Calculated properties

Task: estimate the PBE+D3 result for Gd5Si3 (space group P63/mcm).
Answer: Gd spin moment 7.16 Bohr magnetons